Calculated properties

| Crystal | Symmetry | Method | Result |
|---|---|---|---|
| CaGeS2 | Pmc2_1, No. 26 | HSE06 hybrid DFT | calculated band gap 1.1 eV |
| AlPd2SbZr2 | I-42d, No. 122 | r2SCAN meta-GGA | average Bader charge of Zr 1.66 e; average Bader charge of Pd -1.97 e; average Bader charge of Al 1.12 e; average Bader charge of Sb -0.48 e |
| BaO7SrTa2 | Immm, No. 71 | r2SCAN meta-GGA | stiffness coefficient c11 337 GPa; stiffness coefficient c12 77.1 GPa; stiffness coefficient c13 77.8 GPa; stiffness coefficient c22 347 GPa; stiffness coefficient c23 61.3 GPa; stiffness coefficient c33 154 GPa |
| BaGeO3 | P212121 | GW (G0W0@r²SCAN) | calculated band gap 6.5 eV |
| BaIn6 | Cmcm, No. 63 | r2SCAN meta-GGA | spectral reflectance R(λ) at 450 nm 68 %; spectral reflectance R(λ) at 550 nm 67 %; spectral reflectance R(λ) at 633 nm 66 %; spectral reflectance R(λ) at 650 nm 66 % |
| OZr2 | Pnnm, No. 58 | r2SCAN meta-GGA | unscreened Drude plasma energy 3.17 eV; smallest eigenvalue of the unscreened plasma frequency tensor 2.60 eV; lowest-energy plasmon 15.56 eV; solar absorptance αs (opaque) 49 %; light transmittance τv of a 10 nm layer 30 %; energy width ΔE of the hyperbolic window 0.00 eV |
| C12H14O6 | P2_1/c, No. 14 | r²SCAN+rVV10 | ΔE_hull 189 meV atom⁻¹; energy of cohesion 4.88 eV per atom; density ρ 1.54 g cm⁻³ |
| BiCl6Yb | C2, No. 5 | r²SCAN+rVV10 shifted to the HSE06 gap | principal refractive index at 589 nm (55° from a) 1.85; refractive index nb at 589 nm 1.88; refractive index (589 nm, 34° from c) 1.92 |
| C22H32CuF2N4O6 | P-1, No. 2 | HSE06 hybrid DFT | max abs(m) in Cu atomic spheres 0.70 μ_B |
| HfNb2Pd5Pt4 | I4/mmm, No. 139 | r2SCAN meta-GGA | density of states at the Fermi level 0.40 per eV per atom |
| Cu3PS4 | I-42m, No. 121 | r2SCAN meta-GGA | shear modulus of elasticity 37.5 GPa; elastic modulus 98.5 GPa; Poisson ratio 0.31; density ρ 4.23 g cm⁻³; incompressibility K 88.6 GPa; universal elastic anisotropy (AU) 0.75 |
| AuBaLaS3 | Pnma, No. 62 | r²SCAN+rVV10 | shortest Au–S distance 2.41 angstrom; shortest La–S distance 2.92 angstrom; shortest Ba–S distance 3.17 angstrom |
| AgGa7 | Fm-3m, No. 225 | r2SCAN meta-GGA | interband imaginary permittivity ε″ at 3 eV 5.6; interband imaginary permittivity ε″ at 5 eV 1.6 |
| BeCrCsS3 | Cmcm, No. 63 | r2SCAN meta-GGA | conduction-band effective mass along c 0.35 m₀; electron effective mass along a 6.4 m₀ |
| Au3MgSn4Sr2 | P-4m2, No. 115 | r2SCAN meta-GGA | Bader volume averaged over Sr sites 20.4 Å3; Bader volume averaged over Mg sites 7.3 Å3; Bader volume averaged over Au sites 29.9 Å3; Bader volume averaged over Sn sites 28.8 Å3 |
| CoLiS3U | P2_1/m, No. 11 | r2SCAN meta-GGA | size of the spin moment per cobalt atom with spin-orbit interaction included 1.94 μ_B; size of the spin moment per uranium atom with spin-orbit interaction included 1.83 μ_B |